Calculated properties

HfTiVO6 (P42nm, tetragonal) / r²SCAN+U (remark: the magnetic order is undecided) / magnetic moment per atom 0.1 μB/atom
TiCuGe (Pnma) / r²SCAN+rVV10 / magnetic moment per atom 0.0 μB/atom
Sr4Be6AlSi (P-6m2, hexagonal) / r²SCAN+rVV10 / magnetic moment per atom 0.0 μB/atom
Li2AgBi (F-43m, cubic) / r²SCAN / magnetic moment per atom 0.0 μB/atom
rhombohedral Al4C3 (R-3m) / HSE06+D3 / magnetic moment per atom 0.0 μB/atom
LaGaSb2 (C2221) / HSE06+D3 / magnetic moment per atom 0.0 μB/atom
ThOs4Sb12 (Im-3, cubic) / r²SCAN / magnetic moment per atom 0.0 μB/atom
Ag4CdSn (Amm2, orthorhombic) / r²SCAN / magnetic moment per atom 0.0 μB/atom
GeW2O6 (Pbcn, orthorhombic) / r²SCAN+U / magnetic moment per atom 0.0 μB/atom
Cu3Au-type Ni3Sn / GGA-PBEsol / magnetic moment per atom 0.0 μB/atom
Ta6AlSn (Pm-3) / GGA-PBEsol / magnetic moment per atom 0.0 μB/atom
Fe2PdPt (P4/mmm, tetragonal) / r²SCAN / magnetic moment per atom 1.8 μB/atom
LiMgNiBi (F-43m, cubic) / HSE / magnetic moment per atom 0.0 μB/atom
Co2Ni (Cmcm, orthorhombic) / r²SCAN / magnetic moment per atom 1.4 μB/atom
aluminium antimonate (AlSbO4) (P-421m, tetragonal) / r²SCAN / magnetic moment per atom 0.0 μB/atom
Li2NiO3 (C2/m, monoclinic) / r²SCAN+U / magnetic moment per atom 0.0 μB/atom
Mg3Bi2Sb2 (R-3m, rhombohedral) / optB86b-vdW / magnetic moment per atom 0.0 μB/atom
Ti4N4IBr3 (P4mm, tetragonal) / r²SCAN / magnetic moment per atom 0.0 μB/atom
Ba8Mn4O13 (C2) / r²SCAN+U / magnetic moment per atom 0.0 μB/atom
ZrTi (Pmma, orthorhombic) / GGA-PBEsol / magnetic moment per atom 0.0 μB/atom
MgZnSb4 (P21/c, monoclinic) / r²SCAN+rVV10 / magnetic moment per atom 0.0 μB/atom
Nb2TcSe (P4/nmm, tetragonal) / r²SCAN / magnetic moment per atom 0.0 μB/atom
Tb6IrSe5 (C2/m, monoclinic) / r²SCAN (remark: 4f moments left out) / magnetic moment per atom 0.0 μB/atom
Mg2AlVO6 (R3, rhombohedral) / r²SCAN / magnetic moment per atom 0.0 μB/atom